Simulation summary

Calculations on the (331) surface of Ir2MnGa in Fm-3m with DFT-r2SCAN yield a surface formation energy of 2.24 J/m².
With DFT-r2SCAN, we obtain for the (10-13) face of Th2NiP2 in P63/mmc, #194 (no spin) a surface formation energy of 1.46 J/m².
Calculations on the (10-1) face of RbCuZrTe3 in P21/m, #11 with r²SCAN+rVV10 yield a surface formation energy of 0.34 J/m².
With DFT-r2SCAN, we obtain for the (01-13) face of Au2Ga2Sb in P-3m1, #164 (remark: perhaps lowered by a distortion) a surface formation energy of 0.42 J/m².
With r²SCAN+rVV10, we obtain for the (012) surface of Cs3HTe2 in P21/c a surface formation energy of 0.25 J/m².
Calculations on the (01-12) face of ZrTa2C3 in P-3m1, #164 with DFT-r2SCAN yield a surface formation energy of 1.73 J/m².
Calculations on the (100) face of CsI5 in Cmcm, #63 with r²SCAN+rVV10 yield a surface formation energy of 0.12 J/m².
Calculations on the (116) surface of V4Ga2N in I41/amd with DFT-r2SCAN yield a surface formation energy of 1.98 J/m².
Calculations on the (013) face of Sm2Pd5Cu5 in Pmmm, #47 with DFT-r2SCAN yield a surface formation energy of 1.55 J/m².
With DFT-r2SCAN, we obtain for the (121) face of CsAsTeO6 in Imma, #74 (remark: may be polar) a surface formation energy of 0.93 J/m².
Calculations on the (110) surface of RhSbTe in P213 with r²SCAN+rVV10 yield a surface formation energy of 1.37 J/m².
With DFT-r2SCAN, we obtain for the (1-11) face of FeGa8(BF3)(BF4)7 in P1, #1 a surface formation energy of 0.13 J/m².
Calculations on the (321) face of Sc4Sb3 in I-43d, #220 with r²SCAN+rVV10 yield a surface formation energy of 1.19 J/m².
Calculations on the (110) face of La2Cu9In3 in Pnnm, #58 with DFT-r2SCAN yield a surface formation energy of 1.24 J/m².
With r²SCAN+rVV10, we obtain for the (10-11) face of Sr4CoO6 in R-3c, #167 (no spin) a surface formation energy of 1.47 J/m².
With DFT-PBEsol, we obtain for the (10-10) surface of BaAl5 in P6/mmm a surface formation energy of 0.90 J/m².